Simulation summary

[r²SCAN + transition-state theory] interstitial hydrogen in amorphous InGaZnO4 quenched at 3 K/ps, 168-atom supercell, sample 6 (remark: a learned potential made the glass; the activation energy is too high, to judge by measurements): lg(D / cm² s⁻¹) at 100 °C for q = +1 = -20.4, lg(D / cm² s⁻¹) at 200 °C for q = +1 = -16.1, lg(D / cm² s⁻¹) at 300 °C for q = +1 = -13.4, lg(D / cm² s⁻¹) at 400 °C for q = +1 = -11.5